Compound  System  Method  Remark  (1+/1−) level relative to the valence band maximum [eV]  dε(+1/-1)/dP, referenced to the VBM [meV/GPa]  Pressure coefficient of the energy separation from the (+1/-1) level up to the CBM [meV/GPa]
m-HfO$_{2}$  tin-on-hafnium substitution adjacent to a lithium interstitial (Sn$_{Hf}$–Li$_{i}$), ground-state structure at each charge state q  r2SCAN  not checked against measurements  3.56  44  -39